B3LYP run on Ca6TiO8 (space group Fm-3m), N substituting for O (5-fold site), 12.5% N finished: net spin magnetization integrated over the cell = 1 μB
vdW-DF-cx run on HfSnS4 (space group P3m1), Nb substituting for Hf (site 1 of 2), 1 in 6 (remark: doubtful: the moment doesn't fit the electron count, so bands are partly filled on this k-mesh) finished: net spin magnetization integrated over the cell = 0.624 μB, largest atomic spin magnetic moment = 0.364 μB
PBEsol run on 4H-germanium (space group P63/mmc, no. 194), substitutional vanadium dopant (site 2 of 2), 1 in every 32 substituted (remark: doubtful: the moment doesn't fit the electron count, so bands are partly filled on this k-mesh) finished: net spin magnetization integrated over the cell = 1.443 μB, largest atomic spin magnetic moment = 1.410 μB
PBEsol run on cubic zinc dioxide, Zn-site Cu, 1 in every 16 substituted finished: net spin magnetization integrated over the cell = 1 μB, largest atomic spin magnetic moment = 0.527 μB
PBEsol run on Cd3ZnS4 (space group Amm2, no. 38), neutral vacant Cd site (site 1 of 2), 32-atom supercell (remark: doubtful) finished: net spin magnetization integrated over the cell = 0.286 μB, largest atomic spin magnetic moment = 0.045 μB
PBEsol run on MnTeMoO6, O-site S (3-fold site) in a sheet, 1 in every 24 substituted (remark: not the ground state) finished: net spin magnetization integrated over the cell = 20 μB, largest atomic spin magnetic moment = 4.216 μB
r2SCAN run on Mg2ZnS3 (space group Cc), In substituting for Zn, 1 in 6 finished: net spin magnetization integrated over the cell = 1 μB, largest atomic spin magnetic moment = 0.236 μB
r2SCAN run on SrCuBiS3 (space group Cmcm, no. 63), neutral Cu-on-Sr antisite defect, 36-atom supercell finished: net spin magnetization integrated over the cell = 1 μB, largest atomic spin magnetic moment = 0.311 μB
MS-B86bl run on BaMnWO6 (space group P312, no. 149), neutral He at an interstitial site, 27-atom supercell finished: net spin magnetization integrated over the cell = 9 μB, largest atomic spin magnetic moment = 2.755 μB
PBEsol run on CsNa2CuO2 (space group I4/mmm, no. 139), neutral vacant Cu site, 30-atom supercell finished: net spin magnetization integrated over the cell = 1 μB, largest atomic spin magnetic moment = 0.121 μB
r²SCAN+D3(BJ) run on Ba2LaRuO6 (space group R-3, no. 148), O-site Cl, 1 in every 18 substituted (remark: not the ground state) finished: net spin magnetization integrated over the cell = 8 μB, largest atomic spin magnetic moment = 1.748 μB
r²SCAN+D3(BJ) run on Ga7AlTe4Se4 (space group P3m1, no. 156), neutral Se-on-Ga antisite defect (site 6 of 7), 48-atom supercell finished: net spin magnetization integrated over the cell = 1 μB, largest atomic spin magnetic moment = 0.165 μB
PBEsol run on lutetium orthosilicate (space group P21/c, no. 14), O-site H (site 2 of 5), 1 in every 20 substituted finished: net spin magnetization integrated over the cell = 1 μB, largest atomic spin magnetic moment = 0.078 μB
LDA run on 1T-platinum(IV) sulfide (space group P-3m1, no. 164), Pt-site vanadium, with 16.7% vanadium (remark: doubtful) finished: net spin magnetization integrated over the cell = 1.07 μB
r²SCAN+rVV10 run on In6AlSb7 (space group Cm, no. 8), In-site Pb (site 4 of 6), 1 in every 18 substituted (remark: doubtful) finished: net spin magnetization integrated over the cell = 0.257 μB, largest atomic spin magnetic moment = 0.028 μB
LDA run on caesium octahydrotriborate (space group Cmcm, no. 63), neutral vacant H site (site 2 of 3), 72-atom supercell finished: net spin magnetization integrated over the cell = 1 μB, largest atomic spin magnetic moment = 0.412 μB
r2SCAN run on Bi2Se3O10 (space group C2/c), Ge substituting for Se (4-fold site), 1 in 6 finished: net spin magnetization integrated over the cell = 2 μB, largest atomic spin magnetic moment = 0.276 μB
r²SCAN+D3(BJ) run on BaY2O4 (space group Cmcm), neutral O vacancy (next to 3 Y), 28-atom cell finished: net spin magnetization integrated over the cell = 0.000 μB, largest atomic spin magnetic moment = 0.000 μB
AM05 run on chalcopyrite copper gallium selenide, Ga-site Mo, with 12.5% molybdenum finished: net spin magnetization integrated over the cell = 1.042 μB, largest atomic spin magnetic moment = 0.805 μB
r2SCAN run on Ag2Al2STe3 (space group C2, no. 5), S-site As, 1 in every 4 substituted finished: net spin magnetization integrated over the cell = 1 μB, largest atomic spin magnetic moment = 0.236 μB
SOGGA11 run on Mg3Zn4S2Se5 (space group R3m, no. 160), neutral vacant Mg site (next to 1 S and 3 Se), 42-atom supercell (remark: doubtful: the moment doesn't fit the electron count, so bands are partly filled on this k-mesh) finished: net spin magnetization integrated over the cell = 0.846 μB, largest atomic spin magnetic moment = 0.101 μB
SCAN+rVV10 run on SrH2S2 (space group P-3m1, no. 164), neutral vacant H site, 45-atom supercell finished: net spin magnetization integrated over the cell = 0.999 μB
MS2 run on LiMnPO5 (space group P-1), neutral Mn vacancy (site 2 of 2), 32-atom cell (remark: doubtful: the moment doesn't fit the electron count, so bands are partly filled on this k-mesh) finished: net spin magnetization integrated over the cell = 0.527 μB, largest atomic spin magnetic moment = 2.317 μB
PBEsol run on Hf4Cr2CN5 (space group P-3m1, no. 164), neutral native C interstitial, 48-atom supercell (remark: doubtful) finished: net spin magnetization integrated over the cell = 13.51 μB